DFT results

With r2SCAN, we obtain for HCdOF (space group Pmn21) a formation enthalpy of -1.69 eV/atom. With PBEsol, we obtain for VIr2Se6 (space group C2/m) a formation enthalpy of -0.42 eV/atom. With PBEsol, we obtain for Mg3Zn2CdS3Se3 (space group Cm) a formation enthalpy of -0.99 eV/atom. With MACE-MPA-0 (machine-learned potential), we obtain for Co4LaB4 (space group P42/n) a formation enthalpy of -0.46 eV/atom.